1. Si, Pt<sub>Si</sub>-C<sub>Si</sub>, charge -1, spin 1/2, about Cs symmetry, nucleus: Si with 4 Si at 2.35 to 2.37 Å, 6.02 Å from the atom with the most spin, mean of 2 alike: r2SCAN on HSE06 geometries Voronoi atomic spin population ρ 0.030 electrons
2. antiparallel bilayer of boron phosphide on MoS2 in AbA Cb stacking, site order bottom to top, uppercase = anion, coherently strained layers: rev-vdW-DF2 (remark: not checked against measurements) calculated E<sub>gap</sub> 0.91 eV
3. AlSb (F-43m), Sn on Sb's site: DD-RSH-CAM (remark: a lower state may be missing; a further charge may be stable; this method missed its lab check) upper limit of the stable charge-state range 0.00 e, lowest stable charge state -1 e
4. H adsorbed on clean TiN(100), coverage 16.8 nm⁻², A = 0.71 nm² per surface cell: r2SCAN+rVV10 (remark: a rebuilt layer, which a real surface needn't reach) number of broken back bonds per cell 8